| Crystal | Symmetry | Case | Functional | Result |
|---|---|---|---|---|
| Ba3IrO6 | C2/m, monoclinic | -2.4% biaxial strain in the (010) plane | vdW-DF-cx | magnetic moment 0.29 μB per atom |
| In3S4 | Fd-3m, cubic | -1% biaxial strain in the (001) plane | TASK | DOS near EF (about ±0.4 eV) 0.334 states/eV per atom |